At the DFT (PBEsol) level, tetragonal GaPPt5 [P4/mmm] shows a density of states within about 0.4 eV of the Fermi level of 0.212 states/eV per atom.